DFT results

One Kr atom in low-density amorphous SiO2 (at the top of the barrier for crossing a ring of 10 Si and 10 O at one periodic cell's bottleneck, centred 2.87 Å from the nearest atom of the undisturbed structure, closest gas–glass contact Kr–O 3.01 Å) was studied in r²SCAN+rVV10 (remark: the glass is a bond-switching model), where its q_Bader(Kr) equals 0.01 e, its maximum host-atom displacement equals 0.15 Å and its glass-network distortion energy ΔE_dist equals 0.06 eV.